Computed values

According to r2SCAN meta-GGA, the Zr$_{3}$TaN$_{2}$ (100) surface in No. 63 (11.4 Å film) has an electronic density of states near the Fermi level (within about 0.2 eV) of 0.635 states/eV per atom. According to DFT-LDA, the Nb$_{4}$Ru$_{5}$Ir (001) surface in No. 2 (12.2 Å film) has an electronic density of states near the Fermi level (within about 0.2 eV) of 0.885 states/eV per atom. According to rVV10, BiTeSe$_{4}$ in No. 10 has an electronic density of states near the Fermi level (within about 0.2 eV) of 0.556 states/eV per atom. According to r2SCAN meta-GGA, YTiNbIr$_{2}$ in No. 119 has an electronic density of states near the Fermi level (within about 0.2 eV) of 0.649 states/eV per atom. According to r2SCAN meta-GGA, the Mg$_{5}$In$_{6}$Ga (001) surface in No. 71 (6.7 Å film) has an electronic density of states near the Fermi level (within about 0.2 eV) of 0.567 states/eV per atom. According to DFT (PBEsol), a (100) surface slab of Sc$_{2}$ZrIn (about 13 Å thick ({110} on the underlying tetragonal axes), with Er for the outermost Sc) has an electronic density of states near the Fermi level (within about 0.2 eV) of 2.172 states/eV per atom and a spin polarization near E$_{F}$ of -43.86 %. According to LDA (VWN), the (110) surface of HgTl in Pm-3m (10.6 Å film) (remark: doubtful) has an electronic density of states near the Fermi level (within about 0.2 eV) of 0.508 states/eV per atom. According to DFT (PBEsol), the Pt$_{2}$B (010) surface in No. 70 (6.4 Å film) (remark: doubtful) has an electronic density of states near the Fermi level (within about 0.2 eV) of 0.423 states/eV per atom. At the HSE06 hybrid DFT level, the VPd$_{2}$NiGe$_{2}$ (100) surface in No. 11 (12.4 Å film) shows an electronic density of states near the Fermi level (within about 0.2 eV) of 0.433 states/eV per atom. At the r2SCAN meta-GGA level, the Rh$_{4}$Ni (001) surface in No. 139 (18.2 Å film) shows an electronic density of states near the Fermi level (within about 0.2 eV) of 1.531 states/eV per atom. At the HSE06 hybrid DFT level, the MoRh$_{2}$Zn (110) surface in No. 123 (7.9 Å film) shows an electronic density of states near the Fermi level (within about 0.2 eV) of 0.404 states/eV per atom. At the DFT (PBEsol) level, the SrRu$_{2}$GeAs (100) surface in No. 107 (8.5 Å film) shows an electronic density of states near the Fermi level (within about 0.2 eV) of 0.854 states/eV per atom. According to rVV10, the Sc$_{2}$NbZn (110) surface in No. 123 (6.5 Å film) has an electronic density of states near the Fermi level (within about 0.2 eV) of 1.113 states/eV per atom. According to WC, the (100) surface of In5PAs4 in I4/mmm (7.9 Å film) (remark: doubtful) has an electronic density of states near the Fermi level (within about 0.2 eV) of 0.487 states/eV per atom. At the HISS level, the (110) surface of Mg4Sc3Ag in P4/mmm (4.9 Å film) shows an electronic density of states near the Fermi level (within about 0.2 eV) of 0.901 states/eV per atom. According to DFT (PBEsol), a (100) film of YZrAs (about 8 Å thick (on the ordered crystal's own axes), with Dy for the outermost Y) (remark: doubtful) has an electronic density of states near the Fermi level (within about 0.2 eV) of 1.932 states/eV per atom. At the HSE06 hybrid DFT level, the Au$_{5}$Cu$_{2}$ (001) surface in No. 15 (10.8 Å film) (remark: doubtful: the cells may differ in a second way, such as a distortion that only some of them made, so their differences needn't come from the stated change) shows an electronic density of states near the Fermi level (within about 0.2 eV) of 0.208 states/eV per atom. At the HSE06 hybrid DFT level, Ti$_{2}$V$_{2}$C$_{3}$N in No. 166 shows an electronic density of states near the Fermi level (within about 0.2 eV) of 0.344 states/eV per atom. At the BEEF-vdW level, the Sc$_{2}$IrAl (110) surface in No. 123 (9.3 Å film) shows an electronic density of states near the Fermi level (within about 0.2 eV) of 0.628 states/eV per atom. At the r²SCAN+SOC level, the Sc$_{2}$SbTe (110) surface in No. 123 (8.7 Å film) (remark: doubtful) shows an electronic density of states near the Fermi level (within about 0.2 eV) of 0.462 states/eV per atom. According to DFT (PBEsol), the Sc$_{2}$Pd$_{2}$Ga (100) surface in No. 71 (4.3 Å film) has an electronic density of states near the Fermi level (within about 0.2 eV) of 0.828 states/eV per atom. At the r2SCAN meta-GGA level, the (311) surface of CaTl3 in Pm-3m (7.2 Å film) shows an electronic density of states near the Fermi level (within about 0.2 eV) of 0.596 states/eV per atom. At the HSE06 hybrid DFT level, a (010) surface slab of Sc$_{3}$Ta$_{2}$NbC$_{6}$ (about 14 Å thick ({11-20} on the underlying hexagonal axes), with Zr for the outermost Sc) shows an electronic density of states near the Fermi level (within about 0.2 eV) of 0.192 states/eV per atom. At the HSE06 hybrid DFT level, BaCa$_{2}$Au$_{2}$ in No. 36 (remark: doubtful) shows an electronic density of states near the Fermi level (within about 0.2 eV) of 0.594 states/eV per atom. According to v2-sregTM, YFeGe2 in R-3m (remark: not the ground state) has an electronic density of states near the Fermi level (within about 0.2 eV) of 0.642 states/eV per atom, a ⟨v$_{F}$⟩ of 3.762 10⁵ m/s, a spin polarization near E$_{F}$ of -40.16 % and a largest local magnetic moment (spin contribution) of 1.407 μ_B. At the BEEF-vdW level, the (001) surface of Sr2Ag in C2/m (22.5 Å film) shows an electronic density of states near the Fermi level (within about 0.2 eV) of 0.801 states/eV per atom. According to DFT (PBEsol), a (010) surface slab of MnCr$_{2}$TaO$_{8}$ (about 10 Å thick (on the ordered crystal's own axes)) (remark: not the ground state) has an electronic density of states near the Fermi level (within about 0.2 eV) of 0.413 states/eV per atom, a spin polarization near E$_{F}$ of 75.95 % and a largest local magnetic moment (spin contribution) of 2.708 μ_B. At the HSE06 hybrid DFT level, the Si$_{2}$C (110) surface in No. 141 (5.7 Å film) shows an electronic density of states near the Fermi level (within about 0.2 eV) of 0.258 states/eV per atom. At the HSE06 hybrid DFT level, MgSc$_{2}$Mn in No. 123 shows an electronic density of states near the Fermi level (within about 0.2 eV) of 0.677 states/eV per atom, a spin polarization near E$_{F}$ of -38.99 % and a largest local magnetic moment (spin contribution) of 3.886 μ_B. According to r²SCAN+rVV10, the Ti$_{4}$CoAl$_{3}$ (010) surface in No. 8 (6.0 Å film) has an electronic density of states near the Fermi level (within about 0.2 eV) of 0.903 states/eV per atom. At the HSE06 hybrid DFT level, a (10-10) film of Sc3Pt2Ga3 (about 12 Å thick (on the ordered crystal's own axes)) shows an electronic density of states near the Fermi level (within about 0.2 eV) of 0.417 states/eV per atom. At the DFT-LDA level, the Y$_{3}$RhGa$_{3}$Sn$_{2}$ (10$\bar{1}$0) surface in No. 189 (18.6 Å film) shows an electronic density of states near the Fermi level (within about 0.2 eV) of 0.399 states/eV per atom.